DFT results

crystal; case; theory; remark; log10 uptake rate on Ru(0001) minus log10 uptake rate on SiOCH at 150 °C
bare Ru(0001) vs. methylated a-SiO2 as a SiOCH model (2.8 nm⁻² Si-CH3, 1.4 nm⁻² OH); "initial uptake of tricarbonyl(trimethylenemethane)ruthenium after the inhibitor benzenethiol (100 Pa; a full layer wherever it stays), precursor pressure of 10 Pa"; transition-state theory on optB88-vdW//r2SCAN+rVV10 (no better than guessing on published processes); "r2SCAN+rVV10 missed its lab check on sticking probabilities; first steps on ideal surfaces, not a film's selectivity; one patch of a glass that a learned potential made; the slab may have a lower form; this approach missed its lab check on selectivity; uptake on Ru(0001) is rough; uptake on SiOCH may be too low"; -0.1